Relaxed structures from a DFT study of Y on In's site in InP (F-43m)

They can include metastable forms, forms that only their symmetry keeps from distorting, and reference structures, such as a clean host or a free molecule. Many lattices were held, and may come from another functional. Learned potentials proposed many of the starting structures, and made any amorphous part.

A supercell with the defect (107 In, 108 P and 1 Y atoms), relaxed in r2SCAN:
216
Lattice="0 0 17.7201 0 17.7203 0 -17.7203 0 0" pbc="T T T"
In -11.814 0 0
In -5.907 0 0
In 0.001 0 0
In -14.765 2.957 0
In -8.861 2.958 -0.001
In -2.954 2.955 0.001
In -17.717 5.907 0.001
In -11.814 5.907 -0.001
In -5.909 5.907 0
In -14.765 8.86 0
In -8.861 8.86 0
In -2.954 8.86 0
In -17.717 11.814 -0.001
In -11.814 11.813 0.001
In -5.909 11.813 0
In -14.765 14.763 0
In -8.861 14.763 0.001
In -2.954 14.765 -0.002
P -16.242 1.478 1.475
P -10.342 1.481 1.471
P -4.43 1.477 1.476
P -13.29 4.432 1.478
P -7.386 4.433 1.474
P -1.475 4.432 1.475
P -16.242 7.383 1.477
P -10.338 7.384 1.476
P -4.434 7.389 1.471
P -13.289 10.336 1.476
P -7.385 10.337 1.477
P -1.472 10.331 1.471
P -16.24 13.287 1.474
P -10.337 13.288 1.477
P -4.431 13.289 1.475
P -13.284 16.239 1.471
P -7.384 16.243 1.475
P -1.477 16.244 1.476
In -14.753 0.002 2.94
In -5.908 2.956 2.948
In -2.951 5.92 2.94
In -2.956 11.799 2.939
In -17.718 14.764 2.948
In -8.873 17.717 2.941
In -2.954 0.001 2.955
In -11.814 2.956 2.952
In -0.001 2.955 2.953
In -14.767 5.907 2.953
In -8.86 5.907 2.953
In -17.718 8.859 2.953
In -11.814 8.861 2.953
In -5.909 8.859 2.953
In -14.765 11.812 2.952
In -8.861 11.814 2.954
In -11.812 14.764 2.953
In -5.908 14.767 2.951
P -13.288 1.479 4.429
P -7.406 1.482 4.407
P -1.475 1.478 4.43
P -16.243 4.43 4.43
P -10.339 4.433 4.427
P -4.436 4.453 4.407
P -13.29 7.383 4.428
P -7.386 7.385 4.427
P -1.475 7.385 4.429
P -16.241 10.334 4.427
P -10.337 10.337 4.428
P -4.432 10.336 4.428
P -13.288 13.288 4.427
P -7.383 13.29 4.43
P -1.471 13.266 4.406
P -16.22 16.237 4.406
P -10.339 16.242 4.429
P -4.431 16.241 4.43
In -11.814 -0.001 5.905
In -5.934 0.008 5.878
In -14.766 2.954 5.906
In -8.864 2.956 5.904
In -2.961 2.983 5.877
In -11.814 5.908 5.904
In -5.908 5.912 5.904
In -0.001 5.908 5.905
In -14.765 8.86 5.903
In -8.861 8.861 5.902
In -2.954 8.859 5.904
In -17.717 11.809 5.903
In -11.813 11.813 5.904
In -5.908 11.812 5.906
In -2.947 14.737 5.877
In -14.762 14.766 5.905
In -8.863 14.766 5.906
In -17.69 17.713 5.876
P -4.494 1.542 7.32
P -1.408 16.176 7.314
P -16.244 1.477 7.382
P -10.337 1.477 7.384
P -13.288 4.431 7.381
P -1.475 4.43 7.382
P -7.406 4.454 7.378
P -16.242 7.385 7.382
P -10.342 7.389 7.379
P -4.43 7.384 7.384
P -13.284 10.33 7.379
P -7.385 10.335 7.382
P -1.477 10.337 7.383
P -16.219 13.266 7.377
P -10.339 13.289 7.382
P -4.432 13.291 7.381
P -13.29 16.244 7.383
P -7.383 16.243 7.382
In -14.767 0 8.86
In -8.859 0 8.86
In -17.691 2.984 8.867
In -11.814 2.955 8.861
In -5.936 2.982 8.853
In -14.753 5.921 8.858
In -8.874 5.92 8.863
In -2.954 5.905 8.859
In -11.814 8.86 8.86
In -5.907 8.861 8.86
In 0.001 8.86 8.86
In -14.752 11.799 8.862
In -8.874 11.801 8.857
In -2.954 11.816 8.861
In -17.69 14.736 8.852
In -5.936 14.737 8.866
In -11.814 14.765 8.858
Y -2.949 17.716 8.864
P -13.29 1.476 10.336
P -7.383 1.478 10.338
P -10.339 4.431 10.338
P -4.433 4.43 10.338
P -16.22 4.454 10.343
P -13.284 7.389 10.341
P -7.385 7.385 10.338
P -1.477 7.384 10.337
P -16.242 10.335 10.338
P -10.342 10.331 10.341
P -4.43 10.337 10.336
P -13.288 13.289 10.339
P -7.407 13.267 10.342
P -1.476 13.291 10.338
P -16.244 16.242 10.337
P -10.337 16.244 10.337
P -1.408 1.547 10.406
P -4.499 16.176 10.405
In -17.689 0.008 11.843
In -11.814 0.001 11.815
In -14.762 2.955 11.814
In -8.863 2.955 11.815
In -2.948 2.984 11.843
In -17.717 5.912 11.816
In -11.813 5.908 11.816
In -5.908 5.909 11.814
In -14.765 8.86 11.817
In -8.861 8.859 11.817
In -2.954 8.862 11.815
In -11.814 11.812 11.816
In -5.909 11.809 11.816
In -0.001 11.813 11.814
In -2.961 14.737 11.844
In -14.766 14.767 11.813
In -8.865 14.764 11.816
In -5.937 17.714 11.844
P -16.219 1.483 13.314
P -10.339 1.478 13.291
P -4.432 1.479 13.29
P -13.288 4.433 13.293
P -7.383 4.43 13.29
P -1.471 4.454 13.314
P -16.24 7.386 13.293
P -10.337 7.383 13.292
P -4.431 7.385 13.292
P -13.29 10.337 13.292
P -7.386 10.335 13.293
P -1.475 10.335 13.291
P -16.243 13.29 13.29
P -10.339 13.287 13.293
P -4.436 13.266 13.314
P -13.288 16.242 13.291
P -7.407 16.238 13.314
P -1.475 16.243 13.289
In -8.874 0.003 14.78
In -2.954 -0.001 14.764
In -17.717 2.956 14.771
In -11.813 2.956 14.768
In -5.908 2.954 14.768
In -14.765 5.908 14.768
In -8.861 5.906 14.766
In -2.956 5.921 14.781
In -17.717 8.861 14.766
In -11.814 8.859 14.767
In -5.909 8.861 14.767
In -14.767 11.813 14.767
In -8.861 11.813 14.767
In -2.951 11.799 14.781
In -11.814 14.765 14.768
In -5.909 14.764 14.772
In -0.001 14.766 14.767
In -14.752 17.719 14.781
P -13.284 1.481 16.25
P -7.385 1.478 16.245
P -1.477 1.477 16.243
P -16.24 4.433 16.246
P -10.337 4.432 16.243
P -4.432 4.432 16.244
P -13.29 7.384 16.244
P -7.385 7.383 16.243
P -1.472 7.389 16.249
P -16.242 10.337 16.243
P -10.338 10.336 16.244
P -13.29 13.288 16.243
P -7.386 13.287 16.246
P -1.475 13.289 16.245
P -16.242 16.242 16.245
P -10.343 16.239 16.249
P -4.43 16.244 16.243
P -4.434 10.33 16.25
